DFT results

AgGa5Te8 in C2, p-type transport; r²SCAN + spin-orbit coupling (remark: The undoped crystal's own electrons and holes change the coefficient by 10 μV/K or more up to 10¹⁸ per cm³ at 300 K, up to 10¹⁹ at 600 K and up to 10²⁰ at 900 K, and the second set's often at heavier doping and lower temperature too. Those values, of which some even have their sign reversed, hang on the gap, and on giving electrons and holes the same relaxation time. r2SCAN usually makes a gap too narrow. HSE06 gives these bands a gap of 0.56 eV); (S²σ/τ)_max at T = 300 K 6.6 ×10¹⁰ W/(m K² s); (S²σ/τ)_max at T = 600 K 18 ×10¹⁰ W/(m K² s); (S²σ/τ)_max at T = 900 K 25 ×10¹⁰ W/(m K² s)
CuInGeSe4 in I-4, p-type transport; r²SCAN + spin-orbit coupling (remark: The undoped crystal's own electrons and holes change the coefficient by 10 μV/K or more up to 10¹⁸ per cm³ at 900 K, and the second set's often at heavier doping and lower temperature too. Those values hang on the gap, and on giving electrons and holes the same relaxation time. r2SCAN usually makes a gap too narrow. HSE06 gives these bands a gap of 1.64 eV); (S²σ/τ)_max at T = 300 K 17 ×10¹⁰ W/(m K² s); (S²σ/τ)_max at T = 600 K 41 ×10¹⁰ W/(m K² s); (S²σ/τ)_max at T = 900 K 52 ×10¹⁰ W/(m K² s)